Calculations on AlN (P63mc) (wurtzite structure, under a constant hydrostatic tension of 2 GPa, in tension along [2-1-10], other stresses relaxed, stress and strain counted from the hydrostatic state) with r²SCAN yield an interatomic distance of the most elongated Al-N neighbor pair at 12.5% strain in tension of 1.976 Å, an interatomic distance of the most elongated Al-N neighbor pair at 15% strain in tension of 1.994 Å, an interatomic distance of the most elongated Al-N neighbor pair at 17.5% strain in tension of 2.006 Å, an interatomic distance of the most elongated Al-N neighbor pair at 18.2% strain in tension of 2.006 Å and an interatomic distance of the most elongated Al-N neighbor pair at 18.8% strain in tension of 2.006 Å.